DFT results

At the r²SCAN level, Si self-diffusion along the Σ5 (310)[001] symmetric tilt grain boundary in diamond-cubic Si (charge 0) (remark: not checked against measurements; not relaxed in its magnetic state) shows an E$_{vf}$ of Si of 2.36 eV.